Task: estimate the PBEsol result for monoclinic Ni₄CuCo₃ in P2/m.
Answer: net magnetic moment μ 0.92 Bohr magnetons per atom